First-principles data

amorphous InGaZnO4 generated with a cooling rate of 3 K/ps, In atom (with a share of the trapped electrons; neighbours O at 2.14, 2.31 and 2.35 Å; nearest metal Zn at 2.77 Å; 2.56 Å from the defect) at interstitial H (charge -1; as a hydroxyl; nearest metals Ga at 2.4 Å, In at 2.6 Å, Ga at 2.7 Å, Ga at 2.9 Å and Zn at 3.1 Å) / HSE06 on r²SCAN geometries (remark: such values missed their lab check, which had only other elements; a learned potential made the glass; metals trap two of the electrons, and in HSE06 such forms are almost never as stable as charge +1) / ¹¹⁵In quadrupolar coupling constant C_Q -302 MHz / quadrupolar asymmetry 0.65